{"compound": "CuCaSiGe2", "space_group": "I4mm", "method": "DFT-PBEsol", "formation energy per atom [eV atom⁻¹]": -0.34}
{"compound": "CdZn2S2Te", "space_group": "P3m1", "method": "PET-OMat-S (machine-learned potential)", "formation energy per atom [eV atom⁻¹]": -0.60}
{"compound": "AlMg3Ba2", "space_group": "R-3m", "method": "r²SCAN+SOC", "formation energy per atom [eV atom⁻¹]": -0.11}
{"compound": "Ga2InN2As", "space_group": "P3m1", "method": "DFT-PBEsol", "formation energy per atom [eV atom⁻¹]": -0.06}